First-principles data

the reaction NbCp(CO)4(g) + 16/3 SiH2Cl2(g) → NbSi2(s) + 10/3 SiHCl3(g) + 5/3 CH3CCH(g) + 4 CO(g) + 5/2 H2(g) + 2/3 HCl(g) was studied in ωB97M(2) with measured sublimation enthalpies and rev-vdW-DF2's formation energy of the solid (remark: the same calculation in ωB97M-V missed its lab check), where its ΔrH(298 K) equals 2.79 eV.